Calculated properties

When RbCsI8 (Pc, no. 7) (+2% biaxial strain in the (001) plane, other dimensions held) is calculated with PET-MAD-S 1.6 (machine-learned potential), the energy relative to the unstrained cell is 2.173 meV/atom and the mean in-plane stress, positive in tension is 0.335 GPa.
We ran MACE-MPA-0 (machine-learned potential) on w-BN (P63mc) (+1% uniaxial strain along [0001]) and found that its energy relative to the unstrained cell is 1.687 meV/atom and its uniaxial stress, positive in tension is 9.086 GPa.
We ran PBEsol+U on tetragonal BaTiO3 (P4mm) (+1% biaxial strain in the (001) plane, other dimensions held) and found that its energy relative to the unstrained cell is 3.011 meV/atom and its mean in-plane stress, positive in tension is 3.837 GPa.
When LiPF6 (R-3, no. 148) (+1% biaxial strain in the (0001) plane) is calculated with PBE, the energy relative to the unstrained cell is 0.036 meV/atom and the mean in-plane stress, positive in tension is 0.263 GPa.
We ran PET-OMat-S (machine-learned potential) on beta-tridymite SiO2 (+4.5% shear strain between [1-100] and [11-20]) and found that its energy relative to the unstrained cell is 5.543 meV/atom and its shear stress is 2.286 GPa.
When RbCsTeI6 (F-43m, no. 216) (+4.5% uniaxial strain along [001]) is calculated with PBE, the energy relative to the unstrained cell is 2.284 meV/atom and the uniaxial stress, positive in tension is 0.356 GPa.
We ran PBE on Hf3SnO8 (Amm2) (-1.5% uniaxial strain along [001]) and found that its energy relative to the unstrained cell is 2.164 meV/atom and its uniaxial stress, positive in tension is -3.776 GPa.
When ZrPbO3 (Amm2, no. 38) (-1.6% biaxial strain in the (010) plane) is calculated with PET-OMat-S (machine-learned potential), the energy relative to the unstrained cell is 4.939 meV/atom and the mean in-plane stress, positive in tension is -3.428 GPa.
When Cd4SSe3 (Cm, no. 8) (+2% uniaxial strain along [010]) is calculated with Stillinger-Weber (force field), the energy relative to the unstrained cell is 2.820 meV/atom and the uniaxial stress, positive in tension is 1.674 GPa.
When In4PAs3 (Pmm2, no. 25) (+2.4% biaxial strain in the (001) plane) is calculated with PET-MAD-S 1.6 (machine-learned potential), the energy relative to the unstrained cell is 6.706 meV/atom and the mean in-plane stress, positive in tension is 1.622 GPa.
When Ag3LiO2 (Ibam, no. 72) (+2.25% biaxial strain in the (001) plane) is calculated with PBEsol, the energy relative to the unstrained cell is 5.153 meV/atom and the mean in-plane stress, positive in tension is 2.856 GPa.
We ran PBEsol on AuLuGe (P63mc, no. 186) (+1% uniaxial strain along [0001]) and found that its energy relative to the unstrained cell is 0.904 meV/atom and its uniaxial stress, positive in tension is 1.402 GPa.
When Zn4S2SeTe (Pmm2) (-1% biaxial strain in the (010) plane) is calculated with MACE-MPA-0 (machine-learned potential), the energy relative to the unstrained cell is 1.516 meV/atom and the mean in-plane stress, positive in tension is -1.048 GPa.
When ZrO2 (Pca21, no. 29) (-1.5% uniaxial strain along [010]) is calculated with rigid-ion Morse (force field), the energy relative to the unstrained cell is 3.289 meV/atom and the uniaxial stress, positive in tension is -6.079 GPa.
We ran PET-OMAD-S (machine-learned potential) on TiPtPd2Si4 (Pm) (+6.75% shear strain between [010] and [001]) and found that its energy relative to the unstrained cell is 15.95 meV/atom and its shear stress is 5.106 GPa.
When SnSi4Ge5 (I-4m2, no. 119) (-0.5% uniaxial strain along [110]) is calculated with PET-MAD-S 1.6 (machine-learned potential), the energy relative to the unstrained cell is 0.128 meV/atom and the uniaxial stress, positive in tension is -0.381 GPa.